Simulation summary

WO2(SeO3) (Cc), electron carriers
functional: r2SCAN with spin–orbit coupling
Seebeck coefficient at 600 K (doping 1e+18 per cm³): -801 μV/K
Seebeck coefficient at 600 K (doping 1e+19 per cm³): -602 μV/K
Seebeck coefficient at 600 K (doping 1e+20 per cm³): -403 μV/K
Seebeck coefficient at 600 K (doping 1e+21 per cm³): -200 μV/K

ScInSnF6 (P3m1), free holes
functional: HSE06 with spin–orbit coupling
remark: The holes are so heavy that they may hop rather than move in bands, which the calculation assumes
Seebeck coefficient at 600 K (doping 1e+18 per cm³): 784 μV/K
Seebeck coefficient at 600 K (doping 1e+19 per cm³): 586 μV/K
Seebeck coefficient at 600 K (doping 1e+20 per cm³): 387 μV/K
Seebeck coefficient at 600 K (doping 1e+21 per cm³): 187 μV/K

open-framework Si (Si24) (Cmcm), holes
functional: r2SCAN with spin–orbit coupling
remark: The undoped crystal's own electrons and holes change the coefficient by 10 μV/K or more up to 10¹⁹ per cm³ at 900 K, and the second set's often at heavier doping and lower temperature too. Those values hang on the gap, and on giving electrons and holes the same relaxation time. r2SCAN usually makes a gap too narrow. HSE06 gives these bands a gap of 1.03 eV
Seebeck coefficient at 600 K (doping 1e+18 per cm³): 481 μV/K
Seebeck coefficient at 600 K (doping 1e+19 per cm³): 292 μV/K
Seebeck coefficient at 600 K (doping 1e+20 per cm³): 118 μV/K

Pb2CdO2Cl2 (C2/m), electron carriers
functional: HSE06 with spin–orbit coupling
Seebeck coefficient at 600 K (doping 1e+18 per cm³): -567 μV/K
Seebeck coefficient at 600 K (doping 1e+19 per cm³): -370 μV/K
Seebeck coefficient at 600 K (doping 1e+20 per cm³): -182 μV/K
Seebeck coefficient at 600 K (doping 1e+21 per cm³): -44 μV/K